Computed values

According to HSE06, PtSeTa2Te5 (space group Cm) (remark: doubtful: it includes the strain energy of another functional's geometry) has a ΔH_mix relative to PtTa2Se6 (C2/m) and PtTa2Te6 (C2/m) of 7.019 meV/atom. At the HSE06 level, PtTa2Te3Se3 (space group Cm) (remark: doubtful: it includes the strain energy of another functional's geometry) shows a ΔH_mix relative to PtTa2Se6 (C2/m) and PtTa2Te6 (C2/m) of 6.134 meV/atom. According to SevenNet-0 (machine-learned potential), PtTa2Te2Se4 (space group C2/m) (remark: doubtful: it includes the strain energy of another functional's geometry) has a ΔH_mix relative to PtTa2Se6 (C2/m) and PtTa2Te6 (C2/m) of 6.166 meV/atom.